DFT results

crystal & symmetry & case & theory & remark & result \\
\hline
La$_6$NS$_2$Se$_3$ & #12 & - & r2SCAN+D4+SOC & - & density of states within about 0.4 eV of the Fermi level 0.423 states/eV per atom \\
Ca$_2$Pt$_3$Si$_4$Ti & #21 & substitutional Co impurity at the Pt site (4-fold site), 1 in 9 & r2SCAN meta-GGA & - & density of states within about 0.4 eV of the Fermi level 0.506 states/eV per atom \\
CrRh & P4/mmm & Co substituting for Rh, 1 in 16 & HSE06 hybrid DFT & - & density of states within about 0.4 eV of the Fermi level 0.494 states/eV per atom \\
TaIrSi & Pnma & neutral Ir-on-Si antisite, 24-atom cell & DFT (PBEsol) & - & density of states within about 0.4 eV of the Fermi level 0.398 states/eV per atom \\
NbTaTe$_8$VW & #8 & - & r2SCAN+rVV10 & - & density of states within about 0.4 eV of the Fermi level 0.399 states/eV per atom; spin polarisation near the Fermi level -6.60 %; largest spin moment on one atom 1.607 μB; energy of mixing from TaNb2WTe8 and TaV2WTe8 in the Imm2 structure -3.216 meV/atom \\
Co$_3$CuNi$_4$ & #10 & - & DFT (PBEsol) & - & density of states within about 0.4 eV of the Fermi level 1.176 states/eV per atom; spin polarisation near the Fermi level -66.99 %; largest spin moment on one atom 1.696 μB; energy of mixing from Co3Ni5 and Co3Cu5 in the P2/m structure 16.39 meV/atom \\
Ni6Au2Sn7Pb5 & Pm & - & HSEsol & - & density of states within about 0.4 eV of the Fermi level 0.345 states/eV per atom \\
K$_3$Nb$_2$O$_9$Zr & #164 & substitutional Sb impurity at the Nb site, 1 in 6 & r2SCAN+SOC & - & density of states within about 0.4 eV of the Fermi level 0.390 states/eV per atom \\
Al$_2$CoMn$_2$Ni$_2$Pt & #115 & neutral Al on the Pt site, 32-atom cell & DFT (PBEsol) & - & density of states within about 0.4 eV of the Fermi level 0.540 states/eV per atom; spin polarisation near the Fermi level 4.54 %; net spin moment of the cell 32.31 μB; largest spin moment on one atom 3.168 μB \\
Fe$_3$Ir$_{12}$Mo & #123 & - & DFT (PBEsol) & not the ground state & density of states within about 0.4 eV of the Fermi level 1.076 states/eV per atom; spin polarisation near the Fermi level 11.65 %; shear modulus (Hill average) 196.2 GPa; Young's modulus (Hill average) 473.5 GPa; elastic constant C11 471.6 GPa; elastic constant C12 168.6 GPa \\
Ca2Pd3AuGa4 & P-4m2 & neutral Au-on-Ca antisite, 30-atom cell & r2SCAN meta-GGA & - & density of states within about 0.4 eV of the Fermi level 0.450 states/eV per atom \\
AlB2-type VB2 & P6/mmm & N substituting for B, 1 in 16 & r2SCAN+SOC & - & density of states within about 0.4 eV of the Fermi level 0.487 states/eV per atom \\